Computed values

Compound & Symmetry & Method & Bulk modulus [GPa] & measured \\
\hline
Sc₂Nb₃Mn₉Al & #5 & DFT (r2SCAN) & 86 & - \\
yttrium cyanamide & #167 & DFT (r2SCAN) & 80 & - \\
Ti₁₅MnC₁₅H & #166 & DFT (r2SCAN) & 248 & - \\
CrRuSbO₆ & #102 & r²SCAN+U & 234 & - \\
Sr₃Ni₈B₈ & #12 & DFT (r2SCAN) & 88 & - \\
ErCoGe & P-62m & DFT (r2SCAN) & 102 & - \\
Na2MgMoO4 & Pmn21 & DFT (r2SCAN) & 86 & - \\
ZrMo₃N & #123 & DFT (r2SCAN) & 256 & - \\
TiMn7Ni8As8 & F-43m & DFT (r2SCAN) & 132 & - \\
Ti₂Co₃RhIn₂ & #132 & DFT (r2SCAN) & 159 & - \\
Li2GaMoO4 & P2/c & r²SCAN+U & 121 & - \\
AgMg2(PO4)2 & P21/c & DFT (r2SCAN) & 88 & - \\
NFO & #74 & DFT (r2SCAN) & 190 & NiFe2O4 (spinel, Fd-3m): bulk modulus = 182.3 GPa \\
TaMoFe4 & P63mc & DFT (r2SCAN) & 197 & - \\
zinc gallium sulfide & #227 & DFT (PBEsol) & 88 & - \\
Ba2MgO3 & C2/c & DFT (r2SCAN) & 78 & - \\